| Formula | System | Theory | Remark | Zero-point vibrational energy correction for the pre-reactive complex with respect to the separated molecule and glass [eV] | ZPE correction to the TS energy (relative to the gas-phase molecule and the empty glass) [eV] | Zero-point energy correction to the reaction energy (relative to the free gas and the empty glass) [eV] |
|---|---|---|---|---|---|---|
| amorphous Si44O66 cell representing SiOₓ at x = 1.5 | reaction Si-O + H2 → Si-H + H-O of one molecule with one Si-O bond, one reaction site chosen for its low-lying saddle point, scissile bond 1.66 Å, target Si with a first shell of 3 O and 1 Si, leaving O shared by 2 Si at an angle of 121° | r2SCAN+rVV10 | the glass is a bond-switching model | 0.07 | 0.08 | 0.23 |